Computed values

At the optB88-vdW level, a thallium-for-gallium substitution in BaSr2Ga2Al3 (P63/mmc, #194) (site fraction 1/8) (remark: doubtful: it includes the strain energy of another functional's geometry) shows an energy of substitution of 0.38 eV.
At the HSE06 level, Mg substituting for Al in CdAl2Te4 (P-42m) (1 in 8) shows an energy of substitution of 0.37 eV.
At the r2SCAN level, a tin-for-arsenic substitution (4-fold site) in Ba3PAs (Cmmm, #65) (site fraction 1/6) shows an energy of substitution of 1.69 eV.
According to MACE-MPA-0 (machine-learned potential), Ti substituting for Mo in Mo3Ir (Pm-3n) (1 in 24) has an energy of substitution of -0.89 eV.
At the HSE06 level, a zinc-for-carbon substitution (2-fold site) in Mg2C3 (Pnnm, #58) (site fraction 1/24) shows an energy of substitution of 5.26 eV.
At the r2SCAN+D3(BJ)-ATM+SOC level, a tantalum-for-zirconium substitution (15-fold site) in Zr5Ge3 (P63/mcm, #193) (site fraction 1/20) (remark: doubtful: it includes the strain energy of another functional's geometry) shows an energy of substitution of 1.41 eV.
At the LDA level, a germanium-for-gallium substitution (site 3 of 4) in Ga4TeSe3 (Pmn21, #31) (site fraction 1/16) (remark: doubtful: it includes the strain energy of another functional's geometry) shows an energy of substitution of 1.47 eV.
At the PET-OMAD-S (machine-learned potential) level, Al substituting for Cu in stannite Cu2ZnGeSe4 (I-42m) (1 in 10) shows an energy of substitution of -0.22 eV.
According to PBEsol, a zinc-for-platinum substitution in CaPtIn5 (P4/mmm, #123) (site fraction 1/4) has an energy of substitution of 1.87 eV.
At the r2SCAN level, In substituting for Ga in Rh7Ga (Fm-3m) (1 in 4) shows an energy of substitution of 0.59 eV.
At the SevenNet-l3i5 (machine-learned potential) level, Se substituting for B (9-fold site) in Ta3B4 (Immm) (1 in 20) shows an energy of substitution of 3.86 eV.
At the PBEsol+SOC level, a silicon-for-arsenic substitution (site 3 of 3) in Al7P2As5 (Imm2, #44) (site fraction 1/10) shows an energy of substitution of 2.15 eV.
According to SevenNet-l3i5 (machine-learned potential), a chlorine-for-oxygen substitution (next to 2 Ge and 1 Ti) in TiGeO4 (Pmc21, #26) (site fraction 1/16) has an energy of substitution of 2.50 eV.
At the r2SCAN+D3(BJ)+SOC level, a selenium-for-niobium substitution in 2H-NbS2 (site fraction 1/8) (remark: doubtful: it includes the strain energy of another functional's geometry) shows an energy of substitution of 5.01 eV.
According to PBEsol, a tin-for-tellurium substitution in Ga2Se2Te (I41md, #109) (site fraction 1/8) has an energy of substitution of 1.51 eV.
According to optB86b-vdW, an indium-for-gallium substitution in GaAl3N2P2 (P3m1, #156) (site fraction 1/4) (remark: doubtful: it includes the strain energy of another functional's geometry) has an energy of substitution of 0.57 eV.